With r²SCAN on HSE06 geometries, we obtain for substitutional Sb on the N site (Sb_N) in wurtzite aluminum nitride (charge -1, spin 1/2, about Cs symmetry, nucleus: Al with 4 N at 1.86 to 1.90 Å, 4.92 Å from the atom with the most spin, mean of 2 alike) (remark: the isotropic part lacks core polarization) an isotropic hyperfine parameter a for ²⁷Al of 43.0 MHz and a ²⁷Al anisotropic hyperfine constant b (A∥ = a + 2b) of 1.55 MHz.
With HSE06, we obtain for a F–F defect pair (F_O–F_O) in alpha-aluminum oxide (charge -1, spin 1/2, about C1 symmetry, nucleus: Al with 5 O at 1.89 to 2.07 Å, 2.61 Å from the atom with the most spin) (remark: this charge is never the stable one; the isotropic part lacks core polarization) an isotropic hyperfine parameter a for ²⁷Al of 594 MHz and a ²⁷Al anisotropic hyperfine constant b (A∥ = a + 2b) of 19.4 MHz.